First-principles data

[HSE06 (relaxed in HSE06)] one Cl atom replacing one O atom in amorphous Ga-Zn oxide (Ga:Zn atomic ratio 1:2), fourfold O site in the pristine host, with Ga at 1.92 Å and Zn at 1.96, 1.99 and 2.09 Å (remark: a learned potential made the glass; not checked against measurements; one site in one model; includes a lasting rearrangement of the glass): reaction energy ΔE for V_O (charge 0) + ½Cl2 → filled site (charge +1) with EF at the conduction band minimum (negative if favourable) = -1.47 eV, reaction energy ΔE for V_O (charge +2) + ½Cl2 → filled site (charge +1) with EF at the conduction band minimum (negative if favourable) = -2.23 eV
[r2SCAN] Cl on O's site in amorphous In-Zn oxide (In:Zn = 1:3), at an O site originally bonded to Zn at 1.98 Å, Zn at 2.03 Å, Zn at 2.04 Å, In at 2.06 Å, Fermi level at the conduction band minimum, against ½Cl2 and ½O2 (remark: a learned potential made the glass; not checked against measurements; one site in one model): E_form, charge state +1 = 1.37 eV